Na2Cr2TaSe6 (space group C2/m, no. 12)
functional: hybrid DFT (HSE06)
computed minimum direct energy gap: 0.85 eV